Simulation summary

amorphous InGaZnO₄ generated with a cooling rate of 270 K/ps, O atom (bonded to 1 In, 1 Ga and 1 Zn; 3.92 Å from the defect) at an O vacancy (charge 0; the missing O was bonded to 2 In and 2 Zn; nearest metals Zn at 1.5 Å, Zn at 1.9 Å, In at 1.9 Å, In at 2.4 Å and Ga at 3.5 Å) by HSE06 on r2SCAN geometries (remark: such values missed their lab check; a learned potential made the glass; the sign means little, as η is near 1) -> oxygen-17 quadrupolar coupling C_Q -5.20 MHz